First-principles data

Within HSE06, the (Ca_Hf–F_O) defect complex in monoclinic HfO2 (No. 14) (q = 0, S = 1/2, 3-fold coordinated O site with a mean Hf–O distance of 2.08 Å, approximate C1 symmetry) (remark: this charge is never the stable one) is found to have a spin population summed over all Ca atoms of 0.01 electrons, a spin population summed over all F atoms of 0.00 electrons, a spin population summed over all Hf atoms of -0.03 electrons and a spin population summed over all O atoms of 1.01 electrons.